DFT results

gas-phase reaction BMeF2 → BMeF + F / a collision-limit estimate on r²SCAN-D4//PBE0-D3(BJ) (remark: not checked against measurements) / log10 of an upper bound on the high-pressure rate constant in s⁻¹ (200 °C): -59.9 / log10 of an upper bound on the high-pressure rate constant in s⁻¹ (300 °C): -46.4 / log10 of an upper bound on the high-pressure rate constant in s⁻¹ (400 °C): -36.9
the gas-phase reaction Co(iPr-amd)2 → Co(iPr-amd) + iPr-amd, iPr-amd: N,N'-diisopropylacetamidinato / a collision-limit estimate on ωB97M-V//PBE0-D3(BJ) (remark: not checked against measurements) / log10 of an upper bound on the high-pressure rate constant in s⁻¹ (200 °C): -25.0 / log10 of an upper bound on the high-pressure rate constant in s⁻¹ (300 °C): -16.9 / log10 of an upper bound on the high-pressure rate constant in s⁻¹ (400 °C): -11.3
gas-phase reaction CaH2 → CaH + H / a collision-limit estimate on CCSD(T)//PBE0-D3(BJ) (remark: not checked against measurements) / log10 of an upper bound on the high-pressure rate constant in s⁻¹ (200 °C): -12.4 / log10 of an upper bound on the high-pressure rate constant in s⁻¹ (300 °C): -7.6 / log10 of an upper bound on the high-pressure rate constant in s⁻¹ (400 °C): -4.1
gas-phase reaction HfCl3(Me-amd) → HfCl3 + Me-amd, Me-amd: N,N'-dimethylacetamidinato / a collision-limit estimate on ωB97M(2)//PBE0-D3(BJ) (remark: not checked against measurements) / log10 of an upper bound on the high-pressure rate constant in s⁻¹ (200 °C): -36.8 / log10 of an upper bound on the high-pressure rate constant in s⁻¹ (300 °C): -27.1 / log10 of an upper bound on the high-pressure rate constant in s⁻¹ (400 °C): -20.3
gas-phase reaction AsCl2(OMe) → AsCl2 + OMe / a collision-limit estimate on ωB97M-V//PBE0-D3(BJ) (remark: not checked against measurements) / log10 of an upper bound on the high-pressure rate constant in s⁻¹ (200 °C): -14.6 / log10 of an upper bound on the high-pressure rate constant in s⁻¹ (300 °C): -8.8 / log10 of an upper bound on the high-pressure rate constant in s⁻¹ (400 °C): -4.7
gas-phase reaction LuEt3 → LuEt2 + Et / a collision-limit estimate on r²SCAN-D4//PBE0-D3(BJ) (remark: not checked against measurements) / log10 of an upper bound on the high-pressure rate constant in s⁻¹ (200 °C): -7.5 / log10 of an upper bound on the high-pressure rate constant in s⁻¹ (300 °C): -2.6 / log10 of an upper bound on the high-pressure rate constant in s⁻¹ (400 °C): 0.8
gas-phase reaction IrCp(CO)(thf) → IrCp(thf) + CO, thf: tetrahydrofuran / a collision-limit estimate on r²SCAN-D4//PBE0-D3(BJ) (remark: not checked against measurements) / log10 of an upper bound on the high-pressure rate constant in s⁻¹ (200 °C): -14.1 / log10 of an upper bound on the high-pressure rate constant in s⁻¹ (300 °C): -8.4 / log10 of an upper bound on the high-pressure rate constant in s⁻¹ (400 °C): -4.3
gas-phase reaction Si(NMe2)(OMe)3 → Si(OMe)3 + NMe2 / a collision-limit estimate on r²SCAN-D4//PBE0-D3(BJ) (remark: not checked against measurements) / log10 of an upper bound on the high-pressure rate constant in s⁻¹ (200 °C): -23.1 / log10 of an upper bound on the high-pressure rate constant in s⁻¹ (300 °C): -15.6 / log10 of an upper bound on the high-pressure rate constant in s⁻¹ (400 °C): -10.4
gas-phase reaction AlMe2Cl(OMe2) → AlMe2Cl + Me2O / a collision-limit estimate on ωB97M(2)//PBE0-D3(BJ) (remark: not checked against measurements) / log10 of an upper bound on the high-pressure rate constant in s⁻¹ (200 °C): 7.6 / log10 of an upper bound on the high-pressure rate constant in s⁻¹ (300 °C): 9.4 / log10 of an upper bound on the high-pressure rate constant in s⁻¹ (400 °C): 10.7
gas-phase reaction BF3(py) → BF3 + pyridine, py: pyridine / a collision-limit estimate on PBE0-D3(BJ) (remark: not checked against measurements) / log10 of an upper bound on the high-pressure rate constant in s⁻¹ (200 °C): 6.4 / log10 of an upper bound on the high-pressure rate constant in s⁻¹ (300 °C): 8.3 / log10 of an upper bound on the high-pressure rate constant in s⁻¹ (400 °C): 9.7
gas-phase reaction SiMe3(CH2tBu) → SiMe3 + CH2tBu / a collision-limit estimate on ωB97M(2)//PBE0-D3(BJ) (remark: not checked against measurements) / log10 of an upper bound on the high-pressure rate constant in s⁻¹ (200 °C): -21.0 / log10 of an upper bound on the high-pressure rate constant in s⁻¹ (300 °C): -13.8 / log10 of an upper bound on the high-pressure rate constant in s⁻¹ (400 °C): -8.7
gas-phase reaction SiH2(CO) → SiH2 + CO / a collision-limit estimate on ωB97M(2)//PBE0-D3(BJ) (remark: not checked against measurements) / log10 of an upper bound on the high-pressure rate constant in s⁻¹ (200 °C): 6.3 / log10 of an upper bound on the high-pressure rate constant in s⁻¹ (300 °C): 8.1 / log10 of an upper bound on the high-pressure rate constant in s⁻¹ (400 °C): 9.3
the gas-phase reaction YPh3 → YPh2 + Ph / a collision-limit estimate on ωB97M-V//PBE0-D3(BJ) (remark: not checked against measurements) / log10 of an upper bound on the high-pressure rate constant in s⁻¹ (200 °C): -18.7 / log10 of an upper bound on the high-pressure rate constant in s⁻¹ (300 °C): -12.1 / log10 of an upper bound on the high-pressure rate constant in s⁻¹ (400 °C): -7.4
gas-phase reaction ZrF(NMe2)3 → Zr(NMe2)3 + F / a collision-limit estimate on ωB97M-V//PBE0-D3(BJ) (remark: not checked against measurements) / log10 of an upper bound on the high-pressure rate constant in s⁻¹ (200 °C): -56.3 / log10 of an upper bound on the high-pressure rate constant in s⁻¹ (300 °C): -43.5 / log10 of an upper bound on the high-pressure rate constant in s⁻¹ (400 °C): -34.5
gas-phase reaction RhCp(cod) → RhCp + cod, cod: 1,5-cyclooctadiene / a collision-limit estimate on CCSD(T)//PBE0-D3(BJ) (remark: not checked against measurements) / log10 of an upper bound on the high-pressure rate constant in s⁻¹ (200 °C): -22.4 / log10 of an upper bound on the high-pressure rate constant in s⁻¹ (300 °C): -15.0 / log10 of an upper bound on the high-pressure rate constant in s⁻¹ (400 °C): -9.8
gas-phase reaction Ca(acnac)2 → Ca(acnac) + acnac, acnac: 4-methylamino-3-penten-2-onato / a collision-limit estimate on r²SCAN-D4//PBE0-D3(BJ) (remark: not checked against measurements) / log10 of an upper bound on the high-pressure rate constant in s⁻¹ (200 °C): -29.7 / log10 of an upper bound on the high-pressure rate constant in s⁻¹ (300 °C): -21.0 / log10 of an upper bound on the high-pressure rate constant in s⁻¹ (400 °C): -14.8